{"compound": "Pt", "space_group": "Fm-3m", "system": "loosely packed step along the [11-2] direction on the (111) facet, 10-fold coordinated Pt atom (neighbors within 3.32 Å) on the stepped (354) surface with 11.1 Å wide terraces and unreconstructed single-layer steps", "method": "PBEsol", "outward displacement from the bulk position normal to the vicinal surface [Å]": 0.21, "mean bond strain with respect to the bulk crystal [%]": 0.8, "occupied d-band center relative to the Fermi level [eV]": -2.82}